Calculated properties

compound & case & method & remark & result \\
\hline
the aqueous cleavage of the Si-Si bond of Si(SiH3)(OH)2-SiH3 (a cluster model of silicon) by HF & no further explicit waters, etchant at 1 mol/L, direct path with no adduct & ωB97M-V/SMD//B3LYP-D4 & this method missed its lab check & Gibbs free energy of association of the separated reactants into the reactant complex at 25 °C 5.4 kJ mol⁻¹; relative free energy of the transition state with respect to the separated reactants, Si-F forms, Si-Si breaks and H transfers, 25 °C 152.6 kJ mol⁻¹; relative free energy of the product complex (PC) at 25 °C, with the sum of the isolated reactants set to zero -138.1 kJ mol⁻¹ \\
Si–O scission by 2 HF(aq) in the Si(OSiH$_{3}$)(OH)$_{2}$-OH cluster representing SiO$_{2}$ & extra explicit H2O: 3, etchant: 1 mol/L, preassociated, mechanism: associative & ωB97M-V/SMD//B3LYP-D4 & this method missed its lab check & Gibbs free energy of association of the separated reactants into the reactant complex at 25 °C 24.6 kJ mol⁻¹; G(TS1) − G(separated reactants) for Si–F bond formation with H transfer at 25 °C 57.1 kJ mol⁻¹; ΔG of the first intermediate (adduct) vs. separated reactants at 25 °C 40.2 kJ mol⁻¹; ΔG‡ of TS2 (3 H transfers) measured from the separated reactants at 25 °C 44.3 kJ mol⁻¹; Gibbs energy ΔG of the 2nd intermediate (addition complex) relative to the infinitely separated reactants at 25 °C 17.6 kJ mol⁻¹; G$_{rel}$ of the 3rd intermediate (adduct, T = 25 °C, zero at isolated reactants) 22.6 kJ mol⁻¹ \\